[r2SCAN+rVV10] Hf(NMe2)4 adsorbed on hydroxylated MgO(111), with 13.1 bridging OH per nm², not dissociated, surface concentration 1.09E14 cm-2: deformation energy of the substrate = 0.73 eV, adsorbate distortion energy = 1.05 eV, adsorbate-slab interaction energy, excluding deformation energies = -2.70 eV, nonlocal dispersion contribution to the adsorption energy = -0.90 eV
[r2SCAN+rVV10] InMe3 adsorbed on bare amorphous Al2O3, not dissociated, surface concentration 0.90E14 cm-2 (remark: partly dissociated, with a bond stretched by over 18%; one small patch, and a learned potential made the glass; at best metastable, as a reacted form is lower in r2SCAN+rVV10): deformation energy of the substrate = 1.00 eV, adsorbate distortion energy = 1.94 eV, adsorbate-slab interaction energy, excluding deformation energies = -4.75 eV, nonlocal dispersion contribution to the adsorption energy = -0.33 eV
[r2SCAN+rVV10] AsH3 on fluorinated wurtzite ZnO(10-10) with 11.9 F/nm², not dissociated, surface concentration 0.75E14 cm-2 (remark: the surface is metastable, as it has a lower form): deformation energy of the substrate = 0.32 eV, adsorbate distortion energy = 0.07 eV, adsorbate-slab interaction energy, excluding deformation energies = -0.96 eV, nonlocal dispersion contribution to the adsorption energy = -0.23 eV, ΔZPVE upon adsorption = 0.07 eV, highest harmonic ν̃ of the adsorbate = 2285 cm^-1
[r2SCAN+rVV10] AlMe2(OiPr) adsorbed on α-cristobalite SiO2(101) with 4.9 F per nm², not dissociated, surface concentration 0.61E14 cm-2: deformation energy of the substrate = 3.44 eV, adsorbate distortion energy = 0.90 eV, adsorbate-slab interaction energy, excluding deformation energies = -5.72 eV, nonlocal dispersion contribution to the adsorption energy = -0.48 eV
[r2SCAN+rVV10] HBr adsorbed on OH/H2O-terminated AlN(0001), 3 OH and 1 H2O per 4 top Al atoms, not dissociated, surface concentration 1.00E14 cm-2 (remark: the slab has an unscreened polarization field; the surface is metastable, as it has a lower form; at best metastable, as a reacted form is lower in r2SCAN+rVV10): deformation energy of the substrate = 0.05 eV, adsorbate distortion energy = 0.00 eV, adsorbate-slab interaction energy, excluding deformation energies = -0.29 eV, nonlocal dispersion contribution to the adsorption energy = -0.12 eV, ΔZPVE upon adsorption = 0.04 eV, highest harmonic ν̃ of the adsorbate = 2428 cm^-1
[r2SCAN+rVV10] ruthenocene on a clean tantalum (110) surface, not dissociated, surface concentration 0.81E14 cm-2 (remark: partly dissociated, with a bond stretched by over 18%): deformation energy of the substrate = 0.43 eV
[r2SCAN+rVV10] dicobalt hexacarbonyl tert-butylacetylene adsorbed on fluorinated bixbyite In2O3(111), with 3.4 bridging F per nm², not dissociated, surface concentration 0.56E14 cm-2: deformation energy of the substrate = 0.06 eV, adsorbate distortion energy = 0.06 eV, adsorbate-slab interaction energy, excluding deformation energies = -1.26 eV, nonlocal dispersion contribution to the adsorption energy = -0.69 eV
[r2SCAN+rVV10] MgCp2 adsorbed on a free monolayer of WS2, not dissociated, surface concentration 0.72E14 cm-2: deformation energy of the substrate = 0.00 eV, adsorbate distortion energy = 0.00 eV, adsorbate-slab interaction energy, excluding deformation energies = -0.51 eV, nonlocal dispersion contribution to the adsorption energy = -0.36 eV
[r2SCAN+rVV10] hexafluoroacetylacetone (enol form) adsorbed on clean In0.5Ga0.5As(110), not dissociated, surface concentration 0.69E14 cm-2 (remark: the alloy is an ordered stand-in): deformation energy of the substrate = 0.67 eV, adsorbate distortion energy = 1.81 eV, adsorbate-slab interaction energy, excluding deformation energies = -3.61 eV, nonlocal dispersion contribution to the adsorption energy = -0.56 eV
[r2SCAN+rVV10] acetic acid adsorbed on β-Si3N4(10-10) with 4.5 NH2 and 4.5 NH per nm², not dissociated, surface concentration 0.76E14 cm-2: deformation energy of the substrate = 0.29 eV, adsorbate distortion energy = 0.30 eV, adsorbate-slab interaction energy, excluding deformation energies = -1.57 eV, nonlocal dispersion contribution to the adsorption energy = -0.27 eV
[r2SCAN+rVV10] aniline adsorbed on bare diamond(100), with symmetric dimers (2×1), not dissociated, surface concentration 0.99E14 cm-2: deformation energy of the substrate = 2.38 eV, adsorbate distortion energy = 6.28 eV, adsorbate-slab interaction energy, excluding deformation energies = -14.53 eV, nonlocal dispersion contribution to the adsorption energy = -0.65 eV
[r2SCAN+rVV10] PH3 adsorbed on GaN(0001), with three F for every four top Ga atoms, coverage 0.95 per nm², intact (remark: the slab has an unscreened polarization field; a bond of the surface opens): deformation energy of the substrate = 1.00 eV, adsorbate distortion energy = 0.32 eV, adsorbate-slab interaction energy, excluding deformation energies = -3.11 eV, nonlocal dispersion contribution to the adsorption energy = -0.17 eV, ΔZPVE upon adsorption = 0.13 eV, highest harmonic ν̃ of the adsorbate = 2546 cm^-1
[r2SCAN+rVV10] HBr adsorbed on bare WC(0001), ending in W, coverage 1.14 per nm², intact (remark: at best metastable, as a reacted form is lower in r2SCAN+rVV10): deformation energy of the substrate = 0.03 eV, adsorbate distortion energy = 0.01 eV, adsorbate-slab interaction energy, excluding deformation energies = -0.54 eV, nonlocal dispersion contribution to the adsorption energy = -0.22 eV, ΔZPVE upon adsorption = 0.03 eV, highest harmonic ν̃ of the adsorbate = 2368 cm^-1
[r2SCAN+rVV10] CF2 adsorption on the bare tetragonal-phase SrTiO3(001) slab, SrO termination, not dissociated, surface concentration 0.83E14 cm-2 (remark: partly dissociated, with a bond stretched by over 18%; the real surface's reconstruction is left out; at best metastable, as a reacted form is lower in r2SCAN+rVV10): deformation energy of the substrate = 0.86 eV, adsorbate distortion energy = 1.66 eV, adsorbate-slab interaction energy, excluding deformation energies = -5.56 eV, nonlocal dispersion contribution to the adsorption energy = -0.14 eV, ΔZPVE upon adsorption = 0.03 eV, highest harmonic ν̃ of the adsorbate = 1263 cm^-1
[r2SCAN+rVV10] SiMe3(NMe2) adsorbed on bare Cu(110), coverage 0.93 per nm², intact: deformation energy of the substrate = 0.09 eV, adsorbate distortion energy = 0.19 eV, adsorbate-slab interaction energy, excluding deformation energies = -1.57 eV, nonlocal dispersion contribution to the adsorption energy = -0.62 eV
[r2SCAN+rVV10] F2 on the chlorinated rutile TiO2(110) surface carrying 2.6 terminal and 2.6 bridging Cl atoms per nm², not dissociated, surface concentration 0.87E14 cm-2 (remark: at best metastable, as a reacted form is lower in r2SCAN+rVV10): deformation energy of the substrate = 0.02 eV, adsorbate distortion energy = 0.03 eV, adsorbate-slab interaction energy, excluding deformation energies = -0.38 eV, nonlocal dispersion contribution to the adsorption energy = -0.15 eV, ΔZPVE upon adsorption = 0.02 eV, highest harmonic ν̃ of the adsorbate = 787 cm^-1
[r2SCAN+rVV10] ZrCl4 adsorbed on the bare (111) surface of Si in a (2×2) adatom plus rest-atom reconstruction, not dissociated, surface concentration 0.65E14 cm-2 (remark: partly dissociated, with a bond stretched by over 18%; at best metastable, as a reacted form is lower in r2SCAN+rVV10): deformation energy of the substrate = 0.35 eV, adsorbate distortion energy = 2.71 eV, adsorbate-slab interaction energy, excluding deformation energies = -4.38 eV, nonlocal dispersion contribution to the adsorption energy = -0.43 eV, ΔZPVE upon adsorption = 0.01 eV, highest harmonic ν̃ of the adsorbate = 403 cm^-1
[r2SCAN+rVV10] SiHMe3 adsorbed on bare bixbyite Y2O3(111), coverage 0.52 per nm², intact (remark: at best metastable, as a reacted form is lower in r2SCAN+rVV10): deformation energy of the substrate = 0.05 eV, adsorbate distortion energy = 0.06 eV, adsorbate-slab interaction energy, excluding deformation energies = -1.02 eV, nonlocal dispersion contribution to the adsorption energy = -0.36 eV
[r2SCAN+rVV10] Au(111) with adsorbed MoO2Cl2 and no other surface species or termination layer, not dissociated, surface concentration 0.86E14 cm-2 (remark: the real surface's reconstruction is left out): deformation energy of the substrate = 0.00 eV, adsorbate distortion energy = 0.01 eV, adsorbate-slab interaction energy, excluding deformation energies = -0.67 eV, nonlocal dispersion contribution to the adsorption energy = -0.43 eV, ΔZPVE upon adsorption = 0.00 eV, highest harmonic ν̃ of the adsorbate = 1025 cm^-1
[r2SCAN+rVV10] CoCp(CO)2 adsorbed on bare hexagonal La2O3(0001), coverage 0.83 per nm², intact: deformation energy of the substrate = 0.97 eV, adsorbate distortion energy = 1.69 eV, adsorbate-slab interaction energy, excluding deformation energies = -3.80 eV, nonlocal dispersion contribution to the adsorption energy = -0.53 eV
[r2SCAN+rVV10] pyridine adsorbed on InP(100)-(2×2), ending in P dimers with one H each, not dissociated, surface concentration 0.72E14 cm-2: deformation energy of the substrate = 0.14 eV, adsorbate distortion energy = 0.01 eV, adsorbate-slab interaction energy, excluding deformation energies = -0.87 eV, nonlocal dispersion contribution to the adsorption energy = -0.35 eV
[r2SCAN+rVV10] Ta(NMe2)5 adsorbed on chlorinated monoclinic HfO2(-111), with 2.3 terminal Cl and 6.9 bridging Cl per nm², not dissociated, surface concentration 0.76E14 cm-2: deformation energy of the substrate = 0.01 eV, adsorbate distortion energy = 0.02 eV, adsorbate-slab interaction energy, excluding deformation energies = -0.76 eV, nonlocal dispersion contribution to the adsorption energy = -0.63 eV
[r2SCAN+rVV10] Ti(NMe2)4 adsorbed on bare Al(111), coverage 0.91 per nm², intact (remark: partly dissociated, with a bond stretched by over 18%): deformation energy of the substrate = 0.57 eV, adsorbate distortion energy = 3.31 eV, adsorbate-slab interaction energy, excluding deformation energies = -5.15 eV, nonlocal dispersion contribution to the adsorption energy = -0.85 eV
[r2SCAN+rVV10] Nb(110) with adsorbed WF6 and no other surface species or termination layer, not dissociated, surface concentration 0.81E14 cm-2 (remark: partly dissociated, with a bond stretched by over 18%; at best metastable, as a reacted form is lower in r2SCAN+rVV10): deformation energy of the substrate = 0.33 eV, adsorbate distortion energy = 4.94 eV, adsorbate-slab interaction energy, excluding deformation energies = -8.43 eV, nonlocal dispersion contribution to the adsorption energy = -0.48 eV